Calculated properties

orthorhombic NiSi [Pnma, #62], ruthenium at the nickel position (Ru(Ni))
functional: PBEsol on r²SCAN geometries
remark: not checked against measurements
solution energy of Ru relative to bulk Ru and bulk Ni: 0.06 eV

gaseous GaF3(C2H4)⁻, doublet, rearranged, anion of: (ethylene)trifluorogallium
functional: ωB97X-D3(BJ)
Ga Hirshfeld charge: 0.50 e
Hirshfeld net atomic charge on each fluorine: -0.40 e
Ga Hirshfeld spin population: 0.08
Hirshfeld atomic spin population of each F: 0.01

CH₃C(N)NC(CH₂)CH₂* → CH₂C(CH₂)N* + CH₃CN* on Cu(111)
functional: harmonic transition-state theory on r²SCAN+rVV10//rev-vdW-DF2
remark: the same calculation in rev-vdW-DF2 missed its lab check on barriers
log10(k_1/s⁻¹), forward step, T = 200 °C: 0.7
log10(k_1/s⁻¹), forward step, T = 300 °C: 2.9
log10(k_1/s⁻¹), forward step, T = 400 °C: 4.5
log10 of the reverse reaction rate per site in s⁻¹ at unit coverages and 300 °C: 8.9

aqueous cleavage of the Si-O bond of Si(OH)-O at a corner of the cage Si4O6, whose other corners bear H (a cluster model of SiO2) by OH⁻, 3 added explicit waters, c(etchant) = 1 mol/L, along the associative path
functional: PBE0-D3(BJ)/SMD//B3LYP-D4
remark: this method missed its lab check
complexation free energy at 25 °C (reactant complex minus separated reactants): -34.9 kJ/mol
ΔG(separated reactants → TS1) for Si-O formation with 2 H transfers at 25 °C: 29.6 kJ/mol
Gibbs free energy of the intermediate (adduct) relative to the separated reactants at 25 °C: -19.6 kJ/mol
ΔG of TS2 vs. separated reactants (Si–O cleavage, 25 °C): -12.2 kJ/mol
ΔG of the product complex vs. separated reactants (25 °C): -98.1 kJ/mol

reaction Ru(dmbd)(CO)3(g) → Ru(s) + 5 C(s) + 3/2 CO2(g) + 5/2 CH4(g), dmbd: 2,3-dimethylbutadiene
functional: rev-vdW-DF2
remark: this method missed its lab check, putting depositions too far uphill
reaction energy without zero-point or thermal corrections: -3.30 eV
free energy change of the reaction at 200 °C, 1 bar of each gas: -4.96 eV
free energy change of the reaction at 300 °C, 1 bar of each gas: -5.27 eV
free energy change of the reaction at 400 °C, 1 bar of each gas: -5.58 eV

cubic GaAs, oxygen-vacancy pair (O(As)–Vac(Ga)), charge 0, spin 1, about Cs symmetry, nucleus: As with 3 Ga at 2.44 to 2.47 Å, 3.61 Å from the atom with the most spin
functional: DD-PBE0 on HSE06 geometries
⁷⁵As nuclear quadrupole coupling constant: 61.4 MHz
atomic spin population (Voronoi partitioning): 0.316 electrons

monoclinic (P21/c) Hf0.5Zr0.5O2 with Si on 6.25% of the cation sites, clamped to the polar phase's (111) plane at -3% biaxial strain, in its own lowest orientation, one quasi-random Hf15Zr15Si2O64 cell
functional: r²SCAN+rVV10
remark: not checked against measurements; the monoclinic phase is strongly distorted
shortest cell edge in the pseudocubic setting: 5.006 angstrom
intermediate axis length of the pseudocubic unit cell: 5.128 angstrom
longest pseudocubic lattice parameter: 5.336 angstrom

N on O's site in amorphous In-Ga-Zn oxide (In:Ga:Zn = 3:1:2), at an O site originally bonded to Ga at 1.88 Å, Zn at 1.98 Å, In at 2.11 Å, In at 2.27 Å, Fermi level at the conduction band minimum, against ½N2 and ½O2
functional: HSE06
remark: a learned potential made the glass; not checked against measurements, and a related check on crystals missed; one site in one model; may include the glass's own relaxation
formation energy at charge +1: 5.25 eV
formation energy at charge -1: 3.44 eV

gas-phase reaction Ti(iPr)(NMe2)3 → Ti(NMe2)3 + iPr
functional: ωB97M(2)//PBE0-D3(BJ)
bond dissociation enthalpy, ΔH_298: 244.8 kJ/mol

rhombohedral ZnInGaO₄ [R3m, #160], phosphorus at the indium position (P(In)), ordered cell, q = +2, no phonon-electron scattering, isotropic average
functional: r²SCAN + T-matrix and Boltzmann transport
remark: this method missed its lab check on dopants that give free carriers; the defect's scattering is probably a little low; the real, disordered material conducts heat much less well
number density of defects degrading the 300 K lattice thermal conductivity by 10%: 4.1e+19 per cm³
number density of defects degrading the 300 K lattice thermal conductivity by 50%: 7.8e+20 per cm³

cubic Al [Fm3̄m, #225], decohesion at a (111) layer of interstitial nitrogen atoms, N areal density 3.63 nm⁻², i.e. 1 per 4 in-plane primitive cells, uncharged cell, interlayer spacing 2.30 Å at the cut
functional: r²SCAN
rigid-body separation energy E_sep at a crack opening of 0.25 Å: 0.199 J m-2
rigid-body separation energy E_sep at a crack opening of 0.38 Å: 0.381 J m-2
rigid-body separation energy E_sep at a crack opening of 0.45 Å: 0.481 J m-2
rigid-body separation energy E_sep at a crack opening of 0.65 Å: 0.748 J m-2
rigid-body separation energy E_sep at a crack opening of 0.9 Å: 1.014 J m-2
rigid-body separation energy E_sep at a crack opening of 1.4 Å: 1.338 J m-2

H-passivated Si(111) (initially one H per top-layer Si) with HCl added at a coverage of 1.7 nm⁻², recoil ejection of SiH2 from the surface, SiH₂ recoiling as a unit along the outward normal, bound to the surface by 2 Si–Si bonds, its Si initially 0.93 Å below the uppermost atom, 1.15 nm² supercell at 0 K
functional: HSE06 on r²SCAN geometries
remark: the same calculation in r2SCAN missed its lab check on differences between elements' cohesive energies
frozen-geometry removal energy E_rem of neutral SiH₂: 4.96 eV

rutile MgF₂ [P4₂/mnm, #136], oxygen at the fluorine position (O(F))
functional: r²SCAN
remark: the spin is unsure
no. of unpaired electrons for defect charge +1: 2
no. of unpaired electrons for defect charge 0: 1
no. of unpaired electrons for defect charge -1: 0.0
O site-projected magnetic moment inside the PAW augmentation sphere, defect charge +1: 1.41 μ_B
O site-projected magnetic moment inside the PAW augmentation sphere, defect charge 0: 0.74 μ_B

3C-SiC crystal (F-43m) with 1.5×10²¹ bismuth atoms per cubic centimeter incorporated on 3.12% of its carbon sites, neutral dopants in a periodic supercell, undoped r2SCAN lattice parameters, without SOC
functional: LAK on r²SCAN geometries
remark: not checked against measurements; the valence band edge is ill-defined
calculated mean energy of the Bi p level in the gap (above the valence band edge): 0.33 eV
calculated bottom of the Bi p level in the gap (above the valence band edge): -0.08 eV
calculated top of the Bi p level in the gap (above the valence band edge): 0.64 eV
electron filling of the bismuth p level in the bandgap: 100 %
share on Bi of the Bi p level in the gap: 29 %

Mo(110) (clean surface), reaction BuNH2 → C4H10N* + H* (by N-H scission; BuNH2 = butylamine), 1.12 nm² of surface per supercell
functional: rev-vdW-DF2//r²SCAN+rVV10
remark: r2SCAN+rVV10 missed its lab check on barriers
energy barrier with respect to the adsorbed state: 0.79 eV
apparent barrier (transition state vs. separated reactants): -0.72 eV

amorphous phase of In-Ga-Zn-O with 1:1:4 cation stoichiometry, O atom (bonded to 1 Ga and 3 Zn; 2.99 Å from the defect) at an O vacancy holding one H (charge -1; as H on metal; the missing O was bonded to 1 Ga and 3 Zn; nearest metals Ga at 1.7 Å, Zn at 2.0 Å, Zn at 2.5 Å, Zn at 2.6 Å and Zn at 3.3 Å)
functional: HSE06 on r²SCAN geometries
remark: such values missed their lab check; a learned potential made the glass; it may ionize in a larger cell; metals trap two of the electrons, and in HSE06 such forms are almost never as stable as charge +1; includes a lasting rearrangement of the glass
¹⁷O quadrupolar coupling constant C_Q: 2.99 MHz